First-principles data

[TPSS] hafnium germanide Hf5Ge4 (space group P6_3/mcm), V_Hf^× (8-fold site), 36 atoms per supercell: density of states within about 0.4 eV of the Fermi level = 0.453 states/eV per atom
[SCAN+rVV10] intermetallic W3Cr (space group Fm-3m), (110) facet, 6.5 Å slab (remark: doubtful): density of states within about 0.2 eV of the Fermi level = 0.889 states/eV per atom
[rVV10] Li2OsCl6 (space group R-3): density of states within about 0.2 eV of the Fermi level = 0.635 states/eV per atom, spin polarisation near the Fermi level = -99.97 %, shear modulus (Hill average) = 11.48 GPa, Young's modulus (Hill average) = 29.24 GPa, elastic constant C11 = 50.99 GPa, elastic constant C12 = 15.63 GPa
[HSE12s] intermetallic LaGaAl (space group P6_3/mmc), Ge_Al, 1 out of 8: density of states within about 0.4 eV of the Fermi level = 0.431 states/eV per atom
[DFT-r2SCAN] MgY3Ir2 (space group P4/mmm): density of states within about 0.2 eV of the Fermi level = 0.542 states/eV per atom
[DFT-PBEsol] intermetallic Hf2Zr3Rh3 (space group Immm), (010) facet, 11.7 Å slab: calculated band gap = 0.00 eV
[CAM-B3LYP] Rb2Be8AsP5 (space group P2/m): calculated band gap = 4.00 eV
[WC] rhodium indium sulfide RhIn2S4 (space group Imma), In_i^×, pure-element reservoirs, 28-atom supercell (remark: doubtful: it includes the strain energy of another functional's geometry): defect formation energy = 1.01 eV
[HISS] intermetallic Ni2Al3 (space group I4/mmm): volume = 12.4 Å³ per atom
[DFT (LDA)] intermetallic Rh4Cu2Ag3 (space group Immm): density of states within about 0.4 eV of the Fermi level = 1.153 states/eV per atom
[DFT-PBEsol] FeNi5 (space group Pmmm), (110) surface, 4.0 Å film: mean distance to the nearest neighbour = 2.389 Å, distance between the film's outermost nuclei = 2.007 Å, shortest distance between two atoms = 2.386 Å
[DFT-HSE06] Ba3CaIr2O9 (space group P-3m1), neutral N interstitial, 30-atom cell, from the pure elements (remark: doubtful: it includes the strain energy of another functional's geometry): defect formation energy = 2.64 eV
[DFT-r2SCAN] intermetallic SrLa5In4 (space group P4/mmm), (110) facet, 8.3 Å slab: mean distance to the nearest neighbour = 3.396 Å, distance between the film's outermost nuclei = 6.003 Å, shortest distance between two atoms = 3.148 Å
[DFT (LDA)] zinc aluminum tin nitride Zn3Al2Sn3N8 (space group Pm), Pb_Sn (site 1 of 3), 1 out of 6: density of states within about 0.4 eV of the Fermi level = 0.145 states/eV per atom
[optB88-vdW] magnesium palladium phosphide MgPd3P (space group P-1), P_Pd^× (site 1 of 3), pure-element reservoirs, 30-atom supercell (remark: doubtful: it includes the strain energy of another functional's geometry): defect formation energy = 1.40 eV
[DFT-HSE06] Mg2AgInTe4 (space group I-42m), Ge substituting for In, 1 in 4 (remark: doubtful: it includes the strain energy of another functional's geometry): substitution energy = 1.77 eV
[DFT-PBEsol] Ba2ZnIn (space group Fm-3m), (110) surface, 8.7 Å film: surface energy = 0.50 J/m²
[DFT-r2SCAN] Zn3V2O8 (space group Cmce), Ti substituting for Zn (site 2 of 2), 1 in 6: lattice constant a = 6.090 Å, lattice constant b = 11.60 Å, lattice constant c = 8.191 Å, mean distance from the doped site to its 6 nearest neighbours = 1.999 Å, change in volume per atom = 0.441 %
[DFT-r2SCAN] BSiPN4 (space group R3), Si_P^×, 49 atoms per supercell: mean outward shift of the defect site's first shell of neighbours = 0.070 Å, largest shift of a host atom = 0.118 Å
[DFT-r2SCAN] scandium hafnium telluride ScHfTe4 (space group P2/m), freestanding sheet, 1L: density of states within about 0.2 eV of the Fermi level = 0.310 states/eV per atom
[DFT-PBEsol] GaAlNSb (space group Cc), (010) facet, 11.2 Å slab: calculated band gap = 0.56 eV
[r2SCAN+SOC] InGa3N2As2 (space group Cmm2), V_Ga^× (site 1 of 2), pure-element reservoirs, 32-atom supercell (remark: doubtful: it includes the strain energy of another functional's geometry): defect formation energy = 1.64 eV
[r2SCAN+rVV10] Sb4Te3 (space group R-3m), Mn_Sb (site 4 of 4), with 12.5% manganese (remark: doubtful: the moment doesn't fit the electron count, so bands are partly filled on this k-mesh): calculated gap between filled and empty levels = 0.000 eV
[optB88-vdW] intermetallic Sr5Pd2Ag (space group Fmmm), Sr_i^×, 32 atoms per supercell: density of states within about 0.4 eV of the Fermi level = 0.638 states/eV per atom
[DFT-r2SCAN] MoGeSi (space group P4/nmm), (100) facet, 6.8 Å slab: work function = 4.74 eV
[DFT-HSE06] intermetallic Ba2Zn, (110)-cut slab, about 12 Å thick, with calcium in place of the outermost barium: calculated band gap = 0.00 eV
[r2SCAN+D3(BJ)] Hf4TaSe10 (space group P-3m1): energy of formation = -1.41 eV per atom
[DFT-r2SCAN] CdSn4Se5, (001) film, about 15 Å thick ({100} on the underlying cubic axes): density of states within about 0.2 eV of the Fermi level = 0.111 states/eV per atom
[r2SCAN+rVV10] platinum telluride PtTe (space group R-3m), Ge_Pt, 1 out of 14: substitution energy = 1.18 eV
[DFT-PBEsol] cesium copper arsenide CsCuAs (space group C2/m), (010) facet, 4.1 Å slab: electron affinity = 2.76 eV
[DFT (LDA)] W2Cr4GeSi (space group P4/mmm): net moment = 0.24 μB per atom
[DFT-PBEsol] Ti2ZnN MAX phase, (10-10) facet, 7.8 Å slab: work function = 3.98 eV